First-principles data

Ti$_4$RhAu (space group No. 123) by r²SCAN -> DOS at the Fermi level (SOC included) 0.49 per eV per atom
Sc3NiIr2Sn3 (space group P-62m) by r²SCAN -> DOS at the Fermi level (SOC included) 0.20 per eV per atom
Ti5Mn4Au (space group P4/mmm) by r²SCAN -> DOS at the Fermi level (SOC included) 0.68 per eV per atom
Y$_6$Mg$_{23}$Sn (space group No. 225) by r²SCAN -> DOS at the Fermi level (SOC included) 0.55 per eV per atom
Lu$_3$PtAl$_3$Si$_2$ (space group No. 189) by r²SCAN -> DOS at the Fermi level (SOC included) 0.36 per eV per atom, atomisation energy per atom including spin-orbit effects 5.12 eV atom⁻¹
UPtGe (space group No. 44) by r²SCAN -> DOS at the Fermi level (SOC included) 0.47 per eV per atom
Pd4SbP (space group Cmc21) by r²SCAN -> DOS at the Fermi level (SOC included) 0.31 per eV per atom
Ce4PaS10 (space group I4/m) by r²SCAN -> DOS at the Fermi level (SOC included) 0.79 per eV per atom
ordered Zr$_{0.5}$Ti$_{1.5}$Sb (space group No. 26) by r²SCAN -> DOS at the Fermi level (SOC included) 0.49 per eV per atom
IrPdAl$_2$ (space group No. 123) by r²SCAN -> DOS at the Fermi level (SOC included) 0.30 per eV per atom
Mg$_5$Rh$_2$Au (space group No. 55) by r²SCAN -> DOS at the Fermi level (SOC included) 0.47 per eV per atom
Sc$_2$MnSnC (space group No. 123) by r²SCAN -> DOS at the Fermi level (SOC included) 0.18 per eV per atom
La$_2$Pt$_4$ZnSb$_3$ (space group No. 115) by r²SCAN -> DOS at the Fermi level (SOC included) 0.45 per eV per atom
ScMgIrPt (space group No. 99) by r²SCAN -> DOS at the Fermi level (SOC included) 0.18 per eV per atom, atomisation energy per atom including spin-orbit effects 5.27 eV atom⁻¹
CaPd3Sb2 (space group C2/m) by r²SCAN -> DOS at the Fermi level (SOC included) 0.41 per eV per atom
LaRhCuSn$_2$ (space group No. 129) by r²SCAN -> DOS at the Fermi level (SOC included) 0.47 per eV per atom
Ce1 Cu3 Rb2 Te5 (space group C2/m, #12) by r2SCAN+rVV10 -> DOS at the Fermi level (SOC included) 0.34 per eV per atom
BaMg$_3$Ir (space group No. 221) by r²SCAN -> DOS at the Fermi level (SOC included) 0.53 per eV per atom
AcScPd2Ga2 (space group P-3m1) by r²SCAN -> DOS at the Fermi level (SOC included) 0.65 per eV per atom
SrAu6Ga4 (space group P-6m2) by r²SCAN -> DOS at the Fermi level (SOC included) 0.30 per eV per atom
Nb$_3$WIr$_4$ (space group No. 47) by r²SCAN -> DOS at the Fermi level (SOC included) 0.69 per eV per atom, atomisation energy per atom including spin-orbit effects 7.04 eV atom⁻¹
Ra$_4$SbBr$_4$ (space group No. 12) by r2SCAN+rVV10 -> DOS at the Fermi level (SOC included) 0.44 per eV per atom
DyIr3B2 (space group P6/mmm) by r²SCAN -> DOS at the Fermi level (SOC included) 0.31 per eV per atom
VPd14Sn (space group P4/mmm) by r²SCAN -> DOS at the Fermi level (SOC included) 1.06 per eV per atom